## TiZrN2 in R-3m, no. 166, (11-20)-oriented surface, 4.7-Å-thick slab
DFT (PBE) results
remark: doubtful: it includes the strain energy of another functional's geometry
surface energy per unit area: 2.7 J/m^2

## hafnium zirconate in Pc, no. 7
WC results
remark: doubtful: it includes the strain energy of another functional's geometry
mixing energy relative to HfO2 and ZrO2 in the P21/c structure: 0.237 meV/atom

## SrZn2Sb2 in P-3m1, (11-20) surface, 9.1 Å film
DFT (PBEsol) results
remark: doubtful: it includes the strain energy of another functional's geometry
surface energy per unit area: 0.5 J/m^2

## GaAl5N6 in P31m, no. 157
r2SCAN+D3(BJ) results
computed max. energy gap near E_F: 4.289 eV
computed highest occupied to lowest unoccupied eigenvalue gap: 4.289 eV

## zirconium disulphide in P6_3mc, no. 186, two-dimensional (2D) nanosheet, 3 layers thick
DFT (LDA) results
energy of cleavage: 0.3 J/m^2

## Zn3Cd2MgO6 in P3m1, no. 156, Al_Cd center (site 2 of 2), 1-in-6 replacement
DFT (PBE) results
computed highest occupied to lowest unoccupied eigenvalue gap: 0.000 eV

## aluminium nitride, slab cut parallel to the (110) plane, ≈11 Å thick, Al → Ga substitution at the outermost Al sites
rSCAN results
valence band maximum below the vacuum level: 6.3 eV

## Mo3WS4Te4 in P3m1, no. 156, Re_Mo center (site 1 of 3), 1-in-9 replacement
DFT (LDA) results
remark: doubtful
net spin magnetic moment per cell: 0.369 μ_B
largest on-site spin moment: 0.084 μ_B